Cu3In3O8 (P21/c) by r²SCAN → electron density of states mass 10 m_e, effective density of conduction states at 300 K 8e+20 per cm³, distance to the next conduction band of its spin 0.00 eV, hole mass 6.5 m_e, hole density of states mass 9.4 m_e, effective density of valence states at 300 K 7.2e+20 per cm³
monoclinic ordered Ca3Sb1.5P0.5 (P2_1/c, No. 14) by r²SCAN+rVV10 → electron density of states mass 0.93 m_e, effective density of conduction states at 300 K 2.2e+19 per cm³, distance to the next conduction band 0.18 eV, hole mass 1.1 m_e, hole density of states mass 1.1 m_e, effective density of valence states at 300 K 3e+19 per cm³
alpha-Cu3V2O8 (P-1) by r²SCAN → electron density of states mass 9.9 m_e, effective density of conduction states at 300 K 7.8e+20 per cm³, distance to the next conduction band of its spin 0.01 eV, hole mass 6.7 m_e, hole density of states mass 7.9 m_e, effective density of valence states at 300 K 5.6e+20 per cm³
rhombohedral ZrNb3O6 (R-3, No. 148) by r²SCAN → electron density of states mass 9.1 m_e, effective density of conduction states at 300 K 6.9e+20 per cm³, distance to the next conduction band 0.72 eV, hole mass 2.6 m_e, hole density of states mass 2.9 m_e, effective density of valence states at 300 K 1.2e+20 per cm³
rhombohedral CsRbGa2Cl8 (R-3, No. 148) by r²SCAN+rVV10 → electron density of states mass 0.59 m_e, effective density of conduction states at 300 K 1.1e+19 per cm³, distance to the next conduction band 0.55 eV, hole mass 9.6 m_e, hole density of states mass 14 m_e, effective density of valence states at 300 K 1.3e+21 per cm³
monoclinic SrGeRuO5 (C2/c, No. 15) by r²SCAN → electron density of states mass 1.6 m_e, effective density of conduction states at 300 K 5e+19 per cm³, distance to the next conduction band of its spin 0.00 eV, hole mass 5.1 m_e, hole density of states mass 5.6 m_e, effective density of valence states at 300 K 3.3e+20 per cm³
tetragonal calcium tin oxide (CaSnO3) (I4/mcm, No. 140) by r²SCAN → electron density of states mass 0.33 m_e, effective density of conduction states at 300 K 4.7e+18 per cm³, distance to the next conduction band 2.65 eV, hole mass 3.0 m_e, hole density of states mass 14 m_e, effective density of valence states at 300 K 1.2e+21 per cm³
BaPb2MnCl8 (P2/m) by r²SCAN+U+rVV10 → electron density of states mass 1.3 m_e, effective density of conduction states at 300 K 3.8e+19 per cm³, distance to the next conduction band of its spin 0.29 eV, hole mass 1.9 m_e, hole density of states mass 2.2 m_e, effective density of valence states at 300 K 8e+19 per cm³
orthorhombic Cs2ZrP2 (Ibam, No. 72) by r²SCAN+rVV10 → electron density of states mass 0.82 m_e, effective density of conduction states at 300 K 1.9e+19 per cm³, distance to the next conduction band 0.04 eV, hole mass 0.47 m_e, hole density of states mass 0.71 m_e, effective density of valence states at 300 K 1.5e+19 per cm³
HgThF6 (Fm-3m) by r²SCAN → electron density of states mass 1.1 m_e, effective density of conduction states at 300 K 3.1e+19 per cm³, distance to the next conduction band 2.08 eV, hole mass 1.2 m_e, hole density of states mass 11 m_e, effective density of valence states at 300 K 8.8e+20 per cm³
NOCl (P21/c) by r²SCAN+rVV10 → electron density of states mass 5.4 m_e, effective density of conduction states at 300 K 3.2e+20 per cm³, distance to the next conduction band 0.26 eV, hole mass 3.3 m_e, hole density of states mass 5.9 m_e, effective density of valence states at 300 K 3.6e+20 per cm³
monoclinic LiMgHgF6 (C2/c, No. 15) by r²SCAN → electron density of states mass 16 m_e, effective density of conduction states at 300 K 1.6e+21 per cm³, distance to the next conduction band of its spin 0.00 eV, hole mass 4.7 m_e, hole density of states mass 9.1 m_e, effective density of valence states at 300 K 6.9e+20 per cm³
triclinic C18H30N4S2 (P-1, No. 2) by r²SCAN+rVV10 → electron density of states mass 3.0 m_e, effective density of conduction states at 300 K 1.3e+20 per cm³, distance to the next conduction band 0.20 eV, hole mass 4.5 m_e, hole density of states mass 7.3 m_e, effective density of valence states at 300 K 5e+20 per cm³
tetragonal CaYSe2F (P4/nmm, No. 129) by r²SCAN → electron density of states mass 0.78 m_e, effective density of conduction states at 300 K 1.7e+19 per cm³, distance to the next conduction band 0.45 eV, hole mass 1.1 m_e, hole density of states mass 7.0 m_e, effective density of valence states at 300 K 4.7e+20 per cm³
hexagonal TbAg3(CN)6·3H2O (P6_3/mcm, No. 193) by r²SCAN+rVV10 → electron density of states mass 0.81 m_e, effective density of conduction states at 300 K 1.8e+19 per cm³, distance to the next conduction band 0.00 eV, hole mass 1.8 m_e, hole density of states mass 3.0 m_e, effective density of valence states at 300 K 1.3e+20 per cm³
monoclinic K2SrVB5O12 (P2_1, No. 4) by r²SCAN → electron density of states mass 23 m_e, effective density of conduction states at 300 K 2.8e+21 per cm³, distance to the next conduction band 0.00 eV, hole mass 31 m_e, hole density of states mass 18 m_e, effective density of valence states at 300 K 1.9e+21 per cm³
Rb2AgGdF6 (Fm-3m) by r²SCAN → electron density of states mass 0.34 m_e, effective density of conduction states at 300 K 5.1e+18 per cm³, distance to the next conduction band of its spin 0.82 eV, distance to the conduction bottom of the other spin 0.08 eV, hole mass 3.2 m_e, hole density of states mass 13 m_e
KAg2TaSe4 (Ama2) by r²SCAN+rVV10 → electron density of states mass 2.4 m_e, effective density of conduction states at 300 K 9.2e+19 per cm³, distance to the next conduction band 0.10 eV, hole mass 1.4 m_e, hole density of states mass 2.7 m_e, effective density of valence states at 300 K 1.1e+20 per cm³
KBrF (I4/mmm) by r²SCAN+rVV10 → electron density of states mass 1.5 m_e, effective density of conduction states at 300 K 4.7e+19 per cm³, distance to the next conduction band 3.03 eV, hole mass 1.7 m_e, hole density of states mass 6.5 m_e, effective density of valence states at 300 K 4.2e+20 per cm³
C12H24Br8Fe3N24 (P-3) by r²SCAN+rVV10 → electron density of states mass 17 m_e, effective density of conduction states at 300 K 1.8e+21 per cm³, distance to the next conduction band of its spin 0.00 eV, hole density of states mass 13 m_e, effective density of valence states at 300 K 1.2e+21 per cm³, distance to the next valence band of its spin 0.07 eV
Cs2Hg2F7 (P-1) by r²SCAN → electron density of states mass 7.7 m_e, effective density of conduction states at 300 K 5.3e+20 per cm³, distance to the next conduction band of its spin 3.04 eV, distance to the conduction bottom of the other spin 2.94 eV, hole mass 2.7 m_e, hole density of states mass 4.0 m_e
orthorhombic CaSb3F15 (P2_12_12_1, No. 19) by r²SCAN → electron density of states mass 4.5 m_e, effective density of conduction states at 300 K 2.4e+20 per cm³, distance to the next conduction band 0.00 eV, hole mass 10 m_e, hole density of states mass 8.4 m_e, effective density of valence states at 300 K 6.1e+20 per cm³
rhombohedral Ba3Gd4O9 (R32, No. 155) by r²SCAN → electron density of states mass 0.71 m_e, effective density of conduction states at 300 K 1.5e+19 per cm³, distance to the next conduction band of its spin 0.93 eV, hole mass 5.9 m_e, hole density of states mass 13 m_e, effective density of valence states at 300 K 1.1e+21 per cm³
tetragonal Rb2KZrOF5 (I4mm, No. 107) by r²SCAN → electron density of states mass 0.54 m_e, effective density of conduction states at 300 K 1e+19 per cm³, distance to the next conduction band 0.33 eV, hole mass 4.0 m_e, hole density of states mass 19 m_e, effective density of valence states at 300 K 2.1e+21 per cm³